In experiments on SnO2 (P42/mnm), the bulk modulus is 218 GPa (cassiterite, isothermal). At the DFT-r2SCAN level, rutile tin dioxide shows a bulk modulus B0 of 207 GPa.